the reaction SiH3Cl* → SiH2Cl* + H* on Si-terminated tetragonal WSi2(112) precovered with 18.5 W per nm², 1.24 nm² cell by optB88-vdW//rev-vdW-DF2 (remark: the same calculation in rev-vdW-DF2 missed its lab check on clean surfaces' barriers; the surface itself rearranges; the layer rearranges into a higher form than its reference, and a lower one may exist; the layer is metastable; only an estimate, as no saddle converged; a reactant or product has no intact minimum) -> transition-state energy referenced to the vapor-phase reactant -2.61 eV
SiO2(101) (α-cristobalite, 4.9 single silanols/nm²), band of the O-H stretch of OH bonded to Hf (the highest in wavenumber of 3 such; one mode per cell) at the reacting site before the step Hf-O-H* + InMe3 → Hf-O-InMe2* + CH4 (earlier: HfCl4 binds at O-H and loses Cl as HCl, then H2O replaces the grafted group's Cl with OH, releasing HCl (three times)), cell covering 1.6 square nanometres by PBEsol (remark: not checked against measurements; rough, from few k-points) -> infrared intensity per cell, sum of the two in-plane polarizations 78 km/mol
gas-phase dissociation Co(CO)2(NO)(py)⁻ (in loosely held pieces) → Co(CO)2(NO)⁻ + pyridine, py: pyridine by ωB97M-V//ωB97X-D3(BJ) (remark: not checked against measurements; spin-contaminated) -> D(0 K) 0.35 eV
P-4m2 InAlP2 doped with 1.4×10²¹ cm⁻³ Sn (12.5% of the Al sites), ordered alloy, periodic dopants in charge state q = 0, undoped lattice parameters from r2SCAN, w/o SOC by r2SCAN (remark: not checked against measurements; its carriers are neither clearly free nor bound) -> energy of the conduction valley at 0.21 of the way from Γ to Z relative to the band edge in the undoped host 0.133 eV, doped-minus-undoped energy of the conduction valley at 0.21 of the way from Γ to Z relative to the conduction band edge -0.059 eV, R electron valley energy relative to the conduction band bottom in the undoped host 0.264 eV, doping-induced change in the separation of the R conduction valley from the CB minimum 0.043 eV
substitutional Ni at a site 1.4 Å below the Mo(100) surface by BEEF-vdW on rescaled rev-vdW-DF2 geometries (remark: the same calculation in rev-vdW-DF2 missed its lab check on pure metals) -> substitutional defect formation energy E_f (μ_Ni from ferromagnetic bulk Ni, μ_Mo from bulk Mo) 0.60 eV
free-standing Hf0.5Zr0.5O2 slab (parent phase: antipolar orthorhombic Pbca, orientation: (001), cation layers: 6), Miller indices w.r.t. a = 10.0, b = 5.2, c = 5.1 Å, alternating Hf/Zr planes, clean, 1 V_O and 2 La_Hf per 53 Å², subsurface dopants (cation layer 2) by PBEsol on r2SCAN+rVV10 geometries (remark: the same calculation in r2SCAN+rVV10 missed its lab check; the doped film is only metastable with the dopants in the middle) -> seg. energy w.r.t. mid-film (negative means favorable) -0.684 eV per La
bare tetragonal SrTiO3(001), TiO2-ended, ordered monolayer of the thiol C10H5F17S (R-SH → RS* + H*, R = 1H,1H,2H,2H-perfluorodecyl, H* on a surface anion), 1.65 molecules per square nanometre, with 1 in the computational cell by optB88-vdW on rev-vdW-DF2 geometries (remark: not checked against measurements) -> energy change per molecule on reaction of the gas with the uncoated surface (negative if energy is released) -2.65 eV
zinc-blende aluminum phosphide, Re_Al center by DD-RSH-CAM -> ZPL of the conduction-band-to-defect transition (initial charge state +1) 1.46 eV, Franck–Condon relaxation energy on electron trapping by the +1 charge state 0.13 eV, emission peak energy for radiative electron capture in charge state +1 1.33 eV, free-to-bound emission linewidth at room temperature (electron capture in charge state +1) 0.19 eV
amorphous indium-zinc oxide (1:3 In:Zn), Zn atom (bonded to 4 O; 2.92 Å from the defect) at an O vacancy with one H 2.1 Å away (charge -1; as H on metal; the missing O was bonded to 2 In and 2 Zn; the metals nearest to the vacant site are Zn at 1.7 Å, In at 2.0 Å, Zn at 2.3 Å, In at 2.6 Å and Zn at 2.6 Å) by HSE06 on r2SCAN geometries (remark: such values missed their lab check; a learned potential made the glass; it may ionize in a larger cell; metals trap two of the electrons, and in HSE06 such forms are almost never as stable as charge +1) -> QCC C_Q for Zn-67 -14.8 MHz
Si dangling bond (backed by two Si and one Ge) with added O near the interface of SiO2 on Si0.5Ge0.5(001) strained to Si, distance from interface 2 into the Si0.5Ge0.5: 0.8 Å by HSE06 (remark: one site in one model; the site was built around H, so may be tight; a lower structure may be missing; the passivant also bonds to other atoms; not checked against measurements) -> ΔE_rxn for passivation at E_F = (E_C + E_V)/2 of Si0.5Ge0.5 (molecular O2 reservoir, negative = exothermic) -3.30 eV, passivation reaction energy (negative if exothermic) from H2O, releasing H2 (Fermi level at mid-gap of Si0.5Ge0.5) -0.69 eV
amorphous mixed oxide of indium, gallium and zinc in the atomic proportions 4:1:1, In atom (neighbours O at 2.08, 2.11, 2.11 and 2.24 Å; nearest metal Ga at 2.66 Å; 3.11 Å from the defect) at an O vacancy holding one H (charge 0; as H on metal; the missing O was bonded to 3 In; nearest metals In at 1.9 Å, In at 2.3 Å, In at 2.8 Å, In at 3.1 Å and Ga at 3.1 Å) by LAK on r2SCAN geometries (remark: a learned potential made the glass; the structure isn't a minimum in HSE06; this form is never the stable one in HSE06) -> site-projected s spin magnetisation (PAW sphere) 0.069 electrons, p-electron spin moment of the atom within its PAW sphere 0.057 electrons, atomic d spin population ρ_d within the PAW radius 0.011 electrons
aqueous acid–base equilibrium [Mg(C6H4O2)(H2O)4] ⇌ [Mg(C6H4O2)(OH)(H2O)2]⁻ + H⁺ + H2O, ligand, in any protonation state: catecholate by LC-ωPBE-D3(BJ)/SMD//B3LYP-D4 with no outer waters and a literature proton hydration energy (remark: the same calculation in ωB97M-V/SMD missed its lab check; the method's mean absolute error on like measurements is 4.1 log units) -> pK_a at 25 °C 15.5